Calculated properties

monoclinic Ga₂Al₂N₃P (space group Cm) by GGA-PBE => lattice constant a 12.34 Å, lattice constant b 3.356 Å, lattice constant c 5.800 Å, density 4.121 g/cm³, mean distance to the nearest neighbour 1.989 Å, β of the conventional cell 116.6 °
cubic Cs₂CuAsBr₆ (space group Fm3̄m) by GGA-PBE => lattice constant a 10.82 Å, density 4.628 g/cm³, mean distance to the nearest neighbour 2.922 Å